{"formula": "HfZr2IrAg2Al3", "sg": "Amm2", "xc": "r2SCAN", "Hf 5d partial density of states at the Fermi level per eV per Hf atom": 1.17, "Zr 4d partial density of states at the Fermi level per eV per Zr atom": 1.13, "Ir 5d partial density of states at the Fermi level per eV per Ir atom": 0.40, "Ag 4d partial density of states at the Fermi level per eV per Ag atom": 0.12, "Al 3p partial density of states at the Fermi level per eV per Al atom": 0.41}
{"formula": "Pt7Ag", "sg": "Fm-3m", "xc": "r2SCAN", "average Bader volume per Pt atom [Å^3]": 15.8, "average Bader volume per Ag atom [Å^3]": 13.1}
{"formula": "RuSb₂O₆", "sg": "P4₂/mnm, tetragonal", "xc": "r2SCAN", "remark": "metallic, and in good metals electrons carry most of the heat", "K/μ": 2.21, "longitudinal wave speed c_L [km s⁻¹]": 6.61, "transverse wave speed c_T [km s⁻¹]": 3.51, "average sound speed v_avg [km s⁻¹]": 3.93, "Debye temperature (Θ_D) [K]": 516, "amorphous limit of the lattice thermal conductivity [W/mK]": 1.5}
{"formula": "CsZrBS4", "sg": "P21/m", "xc": "r2SCAN shifted to the HSE06 gap", "RI (long-wavelength limit)": 2.40, "high-frequency dielectric constant": 5.75, "n(589 nm)": 2.62, "birefringence in the long-wavelength limit": 0.172, "optical birefringence at 589 nm": 0.283, "photon energy hν at the 1 per micron onset of direct absorption [eV]": 2.28}